DFT results

the gas-phase oxidative addition of PH3 to W(CO)5 to form WH(PH2)(CO)5 was studied in ωB97X-D3(BJ) (remark: a species has a lower, rearranged form), where its distance in the product between the formerly bonded P and H atoms equals 4.09 Å, its Mayer bond order (MBO) of the cleaved P–H bond in the product equals 0.03, its distance between the newly bonded W and P atoms in the product equals 2.59 Å, its Mayer bond order of the new W-P bond in the product equals 0.85, its distance between the newly bonded W and H atoms in the product equals 1.74 Å and its Mayer bond order of the new W-H bond in the product equals 0.69.

Within rev-vdW-DF2//r2SCAN+rVV10, the reaction SnH3* → SnH2* + H* (decomposition of an adsorbed fragment; the group's H moves to a surface Ge atom that is bonded to its site, and its Sn atom bonds to a surface Ge atom that is bonded to its site) at neighbouring atoms of two dimers in one row (Ge-SnH3 and Ge-H) on otherwise clean Ge(001)-2×1 (2.56 nm² cell) (remark: not checked against measurements; a state with two lone dangling bonds may have a lower, spin-polarized form) is found to have a ΔE_rxn of 0.08 eV.

Co at an interstitial site (Co(i)) in cubic boron arsenide (#216) (in the lowest-energy configuration along its migration path) was studied in HSE06 hybrid DFT (remark: not checked against measurements), where its triply degenerate eigenvalue of the elastic dipole tensor (q = +1, EF = Ev, > 0 for dilatation of the crystal) equals 10.0 eV.

the gas-phase formation of Hf(NH2)3F and HF from Hf(NH2)2F2 and NH3 by protonolysis was studied in collision-limit rate theory on PW6B95-D3(BJ)//ωB97X-D3(BJ) (remark: the same calculation in ωB97M-V missed its lab check on rates; no saddle was found, and the real rate may be far lower), where its upper bound on log10(k∞/cm³ molecule⁻¹ s⁻¹) at 100 °C equals -25.9, its upper bound on log10(k∞/cm³ molecule⁻¹ s⁻¹) at 200 °C equals -22.4, its upper bound on log10(k∞/cm³ molecule⁻¹ s⁻¹) at 300 °C equals -20.1 and its upper bound on log10(k∞/cm³ molecule⁻¹ s⁻¹) at 400 °C equals -18.4.

Within r2SCAN+rVV10//rev-vdW-DF2, the splitting of surface-bound CH3N into surface-bound CH3 and one nitrogen adatom on the nickel/silicon-terminated (010) face of NiSi (b the shortest axis, c the longest) (remark: the same calculation in rev-vdW-DF2 missed its lab check) is found to have a reaction barrier measured from the adsorbed reactant of 1.80 eV.

Within BEEF-vdW on rev-vdW-DF2 geometries, an ordered monolayer of the carboxylic acid C7HF5O2 (R-COOH → RCOO* + ½ H2, R = pentafluorophenyl) on bare W(110) surface (remark: not checked against measurements; a small difference, which magnifies errors; at one density or more, a carboxylate has bent over, and binds through its carbon too) is found to have a differential reaction energy per molecule from 2.83 to 3.54 molecules/nm² (negative = favorable) of -3.1 eV and a differential reaction energy per molecule from 3.54 to 4.04 molecules/nm² (negative = favorable) of -2.8 eV.

An O atom (bonded to 2 Ga and 1 Zn; 2.37 Å from the defect) at an O vacancy (charge +2; the missing O was bonded to 3 Ga; nearest metals Ga at 1.8 Å, Ga at 2.4 Å, Ga at 2.6 Å, Ga at 2.9 Å and Ga at 3.3 Å) in non-crystalline Ga-Zn oxide of metal composition Ga:Zn = 5:1 was studied in LAK on r2SCAN geometries (remark: such values missed their lab check; a learned potential made the glass; includes a lasting rearrangement of the glass), where its C_Q (e²qQ/h) of ¹⁷O equals 5.59 MHz.

tetragonal (P42/nmc) ZrO2 with Ba on 6.25% of the cation sites and Ta on 12.5% of the cation sites (stress-free, one quasi-random Zr26Ta4Ba2O64 cell) was studied in HSE06 hybrid DFT (remark: the same calculation in r2SCAN+rVV10 missed its lab check; the tetragonal cell is distorted, and is tetragonal only on average), where its orientationally averaged static dielectric constant, clamped cell equals 31.4, its smallest principal component of the clamped static dielectric tensor equals 30.1, its intermediate principal component of the static permittivity tensor (clamped) equals 31.2 and its largest principal static dielectric constant at fixed strain equals 33.0.

Ru migration along the Σ5 (210)[001] symmetric tilt grain boundary in fcc Ir was studied in r2SCAN meta-GGA (remark: this method missed its lab check), where its migration energy of the Ru–vacancy pair on Ir sites along [001] equals 1.44 eV, its migration energy of the Ru–vacancy pair on Ir sites along [1-20] equals 1.89 eV, its Em of the Ru interstitial/interstitialcy along [001] equals 1.35 eV and its Em of the Ru interstitial/interstitialcy along [1-20] equals 1.49 eV.

Within HSE06 hybrid DFT, the Si–H complex (Si(Hf)–H(i)) in hafnon (hafnium silicate) (charge +2, spin 1/2, about C1 symmetry, nucleus: O with 1 Si at 1.64 Å and 2 Hf at 2.16 to 2.23 Å, 2.5 Å from the atom with the most spin) is found to have an isotropic part of the ¹⁷O hyperfine tensor of -20.8 MHz, an A_dip(¹⁷O) (A∥ = A_iso + 2A_dip) of -21.0 MHz, a ¹⁷O quadrupolar coupling constant CQ of 2.17 MHz, a ηQ of 0.79, a spin-up minus spin-down electron count in the atom's Voronoi cell of 0.120 electrons and a PAW-sphere s spin population of the atom of 0.003 electrons.

A Ga atom (with a share of the trapped electrons; neighbours O at 1.86, 1.87 and 1.87 Å; nearest metal Zn at 2.61 Å; 1.63 Å from the defect) at an O vacancy (charge 0; the missing O was bonded to 1 Ga and 3 Zn; nearest metals Ga at 1.6 Å, Zn at 1.7 Å, Zn at 1.8 Å, Zn at 2.7 Å and Zn at 3.0 Å) in amorphous In-Ga-Zn-O (In:Ga:Zn = 1:3:6) was studied in LAK ΔSCF on r2SCAN geometries (remark: not checked against measurements; a learned potential made the glass), where its EB(Ga 2p) − ⟨EB(Ga 2p, defect-free film)⟩ equals -0.68 eV.

Within LAK ΔSCF on r2SCAN geometries, an In atom (neighbours O at 2.08, 2.09, 2.10, 2.17, 2.38 and 2.39 Å; nearest metal Zn at 2.94 Å; 2.59 Å from the defect) at interstitial H (charge +1; as a hydroxyl; nearest metals Zn at 2.3 Å, In at 2.6 Å, Ga at 2.8 Å, Zn at 2.9 Å and Ga at 2.9 Å) in amorphous In-Ga-Zn-O (In:Ga:Zn = 1:3:2) (remark: not checked against measurements; a learned potential made the glass; includes a lasting rearrangement of the glass; without the cell's charged background, about 0.2 eV higher per unit of positive charge) is found to have an EB(In 3d) − ⟨EB(In 3d, defect-free film)⟩ of -0.06 eV.

the exchange reaction RuOF4(g) + TiCl4(g) → RuOClF3(g) + TiCl3F(g) was studied in transition-state theory with Eckart tunneling on PBE0-D3(BJ)//ωB97X-D3(BJ) (remark: not checked against measurements), where its log10(k∞/cm³ molecule⁻¹ s⁻¹) at 100 °C equals -17.1, its log10(k∞/cm³ molecule⁻¹ s⁻¹) at 200 °C equals -16.5, its log10(k∞/cm³ molecule⁻¹ s⁻¹) at 300 °C equals -16.1 and its log10(k∞/cm³ molecule⁻¹ s⁻¹) at 400 °C equals -15.8.

A vanadium atom occupying a Ge lattice site in rutile germania (charge -1, spin 1, about D2h symmetry, nucleus: O with 2 Ge at 1.84 to 1.85 Å and 1 V at 1.97 Å, 1.97 Å from the atom with the most spin, mean of 4 alike) was studied in HSE06 hybrid DFT (remark: the sign means little, as η is near 1), where its ¹⁷O quadrupolar coupling constant CQ equals -6.28 MHz and its ηQ equals 0.99.

The band of the Al-O stretch of O bonded to Al, C and two Mo (mixed with the skeletal bend at O bonded to Al, C and two Mo; skeletal bend at Mo bonded to Al, 10 Mo and O; the higher in wavenumber of 2 such; one mode per cell) at the reacting site after the step AlMe2(OiPr) → AlMe(OiPr)* + Me* on clean Mo(110) surface (cell area 1.1 nm²) was studied in r2SCAN+rVV10 (remark: not checked against measurements; the product may have lower forms), where its IIR per cell (E ⊥ surface) equals 0.4 km/mol.

Within r2SCAN+rVV10, the reaction Si-N + H2 → Si-H + H-N of one molecule with one Si-N bond in hydrogenated amorphous SiCN with 21 atomic percent hydrogen (simulated as Si46N32C26H28) (one representative bond, length 1.74 Å, reacting Si center with 2 N and 2 C neighbors, departing N with 3 Si at 90° and 129° relative to the bond) (remark: barely checked against measurements; the glass is a bond-switching model; other bonds change too; this glass's gap and easiest reactions may be those of defects; probably about 0.2 eV too low, to judge by coupled cluster on molecules; the highest of 2 saddles; the attacked bond doesn't fully break) is found to have a saddle-point energy (isolated molecule + pristine glass taken as zero) of 2.42 eV and an activation energy relative to the molecule's lowest-energy state next to the bond of 0.87 eV.